Simulation summary

## intermetallic Ti2Mn2Sn (Cmmm)
DFT-r2SCAN results
cell volume per atom: 17.3 A^3/atom

## C14H10O4N2 (P-1)
r2SCAN+rVV10 results
electron effective mass me* at 5° to [011]: 1.2 m_0
electron effective mass at 6° from the normal to the bc plane: 3.4 m_0
effective electron mass at 22° to the b* axis: 13 m_0